Simulation summary

Zr3Pt2N2 [R-3m] / r2SCAN meta-GGA / formation energy: -1.31 eV per atom
yttrium molybdate [No. 60] / r2SCAN meta-GGA / density: 3.77 g/cm³ / cohesive energy: 6.16 eV/atom [measured: Y2Mo3O12 (tetragonal, P-421m): density = 4.79 g/cm³]
BaPrAlTiO6 [P21/m] / HSE06 hybrid DFT (remark: 4f levels left out) / calculated least direct gap: 4.31 eV / calculated band gap with spin-orbit coupling: 4.30 eV
MgRh$_{2}$IrGe$_{2}$ [No. 62] / r2SCAN meta-GGA / density: 10.40 g/cm³ / cohesive energy: 5.08 eV/atom / states at Fermi level: 0.316 per eV per atom
CsSc$_{2}$ThTe$_{2}$(10$\bar{1}$2) slab [No. 164] / r2SCAN meta-GGA / surface energy: 0.10 J/m²
silver aluminum telluride [No. 122] / an optimally tuned hybrid (PBE-based, with a spin-orbit correction) / calculated excess of the least direct gap over the band gap, by the optimally tuned hybrid: 0.00 eV
CaCoPt$_{4}$AuSn [No. 123] / r2SCAN meta-GGA (remark: with spin-orbit coupling) / energy above competing phases: 146 meV/atom
KCa$_{6}$O$_{6}$(O$_{2}$) [No. 2] / r2SCAN meta-GGA / volume: 15.0 Å³ per atom
MgSiP2 [Pna21] / r2SCAN meta-GGA / energy of the cheapest swap of two unlike atoms: 1.83 eV
LaAc4Ni2Pd2In [P2/m] / r2SCAN meta-GGA / formation energy: -0.50 eV per atom
TaNb$_{3}$N$_{4}$ [No. 187], dilute Cu dopant / r2SCAN meta-GGA / heat of solution of Cu: 2.47 eV / heat of solution of Cu at saturation: 2.47 eV / change of volume by one atom of Cu: -2.1 Å³ / excess of the heat at saturation over that from the element: 0.00 eV
CaCdO$_{2}$ [No. 227] / r2SCAN+rVV10 / formation energy: -2.31 eV per atom